Calculated properties

| Compound | Case | Theory | Al-C bond length (3 nearest C atoms) [Å] | Al–C bond-stretching stiffness for each of the 3 C atoms closest to Al [eV/Å²] | d(Al–C) for the 4th nearest C atom [Å] | k$_{stretch}$(Al–C) for the 4th nearest C [eV/Å²] |
|---|---|---|---|---|---|---|
| 4H-SiC | $\mathrm{Al_{Si}}$, 4H polytype, hexagonal (h) Si site, charge -1 | PBEsol | 1.97 | 9.1 | 1.98 | 8.4 |